Computed values

* K$_{7}$LiSc$_{8}$Cl$_{16}$F$_{16}$ [Fmm2], spin-paired calculation: r²SCAN formation energy -3.19 eV/atom
* YOI [R-3m]: rev-vdW-DF2 formation energy -2.80 eV/atom